First-principles data

When orthorhombic Ge2N2O (Cmc21) (+1% uniaxial strain along [010]) is calculated with DFT-LDA, the energy relative to the unstrained cell is 0.657 meV/atom and the uniaxial stress, positive in tension is 1.611 GPa.

When minium (red lead) (+1% biaxial strain in the (100) plane) is calculated with GGA-PBEsol, the energy relative to the unstrained cell is 0.375 meV/atom and the mean in-plane stress, positive in tension is 0.415 GPa.